Task: estimate the PBEsol result for Mg3Au4Sn in Im-3m, No. 229.
Answer: lowest optical phonon frequency at Γ (imaginary shown as negative) 13.73 1/cm

Q: What does PBEsol give for AgMnO2 in C2/m, No. 12 (remark: not the ground state; without LO-TO splitting)?
A: The highest-frequency Γ mode without LO–TO splitting is 591 1/cm.

Q: What does LDA give for Mg2STe in P3m1, No. 156 (at 1 GPa)?
A: The atomic volume is 26.7 Å³ per atom.

Q: What does r2SCAN give for GaAl4BN6 in Cm, No. 8?
A: The atomic volume is 9.8 Å³ per atom.

Q: What does rVV10 give for FeTaTeSe2 in Pm, No. 6 (remark: not the ground state)?
A: The E_form is -0.40 eV per atom.

Q: What does LDA give for Zr2Se in P4/nmm, No. 129?
A: The theoretical E_gap is 0.00 eV.

Q: What does HSE06 give for CsHO in Cmc21, No. 36?
A: The theoretical E_g (direct) is 5.430 eV.

Task: estimate the HSEsol result for Hf5BN4 in I4/m (at 6 GPa).
Answer: theoretical E_gap 0.00 eV